First-principles data

Calculations on crystalline GaAs (F-43m) containing 6.25 Hf_Ga impurities per hundred Ga sites (1.4×10²¹ cm⁻³) (periodic charge-neutral doping, pristine r2SCAN lattice constants, SOC not included) with LAK on r²SCAN geometries (remark: not checked against measurements) yield a mean energy of the second-lowest minority-spin hafnium d level in the conduction band above the valence band maximum of 4.52 eV, a lower band edge of the second-lowest Hf d minority-spin level in the CB above the VB edge of 4.13 eV, a top of the second-lowest minority-spin Hf d level in the conduction band above the valence band edge of 4.84 eV, an occupation of the second-lowest resonant Hf d level in the conduction band, spin-minority channel of 0.0 % and a localisation on Hf of the next-to-lowest minority-spin Hf d level in the conduction band of 32 %.